Computed values

[r2SCAN] CsO12P4Pd (No. 4): formation energy = -2.06 eV/atom